Simulation summary

alpha-cristobalite SiO₂ (101) surface carrying 4.9 × 10¹⁴ single silanols/cm², band of the Si-O stretch of OH bonded to Si (2 modes per cell) at the reacting site after the step O-HfI3* + NH3 → O-HfI2(NH2)* + HI (earlier: HfI4 binds at O-H and loses I as HI), 1.6 nm² cell by rev-vdW-DF2 (remark: the product may have lower forms) → average bond length for the stretching mode 1.625 Å
amorphous In2O3, In atom (bonded to 6 O; 3.58 Å from the defect) at interstitial H (charge -1; as a hydroxyl; nearest metals In at 2.5 Å, In at 2.6 Å, In at 2.8 Å, In at 2.9 Å and In at 3.3 Å) by DFT (r2SCAN) (remark: not checked against measurements; a learned potential made the glass; it may ionize in a larger cell; metals trap two of the electrons, and in HSE06 such forms are almost never as stable as charge +1; without the cell's charged background, about 0.2 eV higher per unit of positive charge; with the core hole its sign may differ) → initial-state chemical shift of the In 1s binding energy from its mean in the defect-free film -0.35 eV, defect-induced initial-state shift in the In 1s binding energy of the same atom -0.02 eV
amorphous In-Ga-Zn oxide (In:Ga:Zn = 2:3:1), O atom (bonded to 2 In and 2 Zn at 2.00 to 2.21 Å), defect-free, quenched sample 5 by HSE06 on r²SCAN geometries (remark: such values missed their lab check; a learned potential made the glass) → ¹⁷O quadrupole coupling C_Q (eQV_zz/h) 2.16 MHz
gas-phase oxidative addition of CH₃OH to Ir(CH₂CHCH₂)(CO)₂ to form IrH(CH₂CHCH₂)(CH₃O)(CO)₂ by transition-state theory with Eckart tunneling on ωB97M-V//ωB97X-D3(BJ) (remark: this method missed its lab check on rates; may be far slower at low pressure) → base-10 logarithm of the high-pressure-limit probability of reaction per collision at 100 °C -24.1, base-10 logarithm of the high-pressure-limit probability of reaction per collision at 200 °C -20.2, base-10 logarithm of the high-pressure-limit probability of reaction per collision at 300 °C -17.7, base-10 logarithm of the high-pressure-limit probability of reaction per collision at 400 °C -15.8
a-InGaZnO (In:Ga:Zn = 4:1:1), Ga atom (with a share of the trapped electrons; neighbours O at 1.94, 1.95, 1.97 and 2.19 Å; nearest metal In at 2.81 Å; 1.69 Å from the defect) at an O vacancy with one H 2.6 Å away (charge -1; as H on metal; the missing O was bonded to 3 In and 1 Zn; the metals nearest to the vacant site are Ga at 1.7 Å, In at 1.7 Å, In at 2.5 Å, In at 2.9 Å and Zn at 3.2 Å) by LAK on r²SCAN geometries (remark: such values missed their lab check; a learned potential made the glass; metals trap two of the electrons, and in HSE06 such forms are almost never as stable as charge +1; the sign means little, as η is near 1) → quadrupole interaction constant C_Q of the ⁷¹Ga nucleus -9.7 MHz, quadrupole asymmetry parameter η 0.97
gas-phase dissociation Mo(CO)5(SMe2)⁺ → Mo(CO)5 + Me2S⁺ by ωB97M-V//ωB97X-D3(BJ) (remark: not checked against measurements; far from the other functionals) → 0 K dissociation energy 2.77 eV
4H-SiC (P6₃mc), Ni_Si, 4H polytype, hexagonal (h) Si site, charge -2, 2 unpaired electrons, no free-carrier scattering, averaged over directions by HSE06 (partly with r²SCAN force constants) + T-matrix and Boltzmann transport (remark: the same calculation in r2SCAN missed its lab check on dopants that give free carriers; the defect's scattering is probably a little low; leaves out scattering by the defect's spin or reorientation; from a small supercell, whose images affect the defect strongly) → defect concentration nd that lowers κL by 10% at 300 K 1.7e+18 per cm³, defect concentration nd that lowers κL by 50% at 300 K 4.4e+19 per cm³
pristine Cu(111), adsorbed product of the step WCl4* → WCl3* + Cl* (earlier: WCl5 dissociates at its bond to Cl), coverage 1.14 per nm² by r²SCAN on r²SCAN+rVV10 geometries (remark: the product may have lower forms) → WF after adsorption 5.02 eV